Simulation summary

## oxygen-deficient ferroelectric o-phase ZrO2 (Pca2_1), uncompensated, O-site vacancy fraction 1.56%, Zr32O63 cell, energetically most favorable orientation of this phase when held to the polar phase's (111) plane at 0% equibiaxial strain
r2SCAN+rVV10 results
effective coordination number of Zr: 6.6
mean bond length of Zr: 2.145 Å
effective coordination number of O: 3.4
mean bond length of O: 2.144 Å

## perovskite BaZrO3 with 1 Sc for Zr and 1 Ta for Zr in 8 formula units, lowest arrangement found, stress-free, space group P4/mmm
r2SCAN+rVV10 results
remark: not checked against measurements; its symmetry isn't settled
effective coordination number of Zr: 6
largest displacement of Zr from its ideal site: 0.00 Å
mean bond length of Ta: 2.004 Å
shortest bond of Ta: 1.985 Å
effective coordination number of Ta: 6
largest displacement of Ta from its ideal site: 0.00 Å

## perovskite SrZrO3 with 1 Ce for Zr in 8 formula units, stress-free, space group P-1
r2SCAN+rVV10 results
remark: not checked against measurements
effective coordination number of Zr: 6
largest displacement of Zr from its ideal site: 0.00 Å
mean bond length of Ce: 2.213 Å
shortest bond of Ce: 2.211 Å
effective coordination number of Ce: 6
largest displacement of Ce from its ideal site: 0.00 Å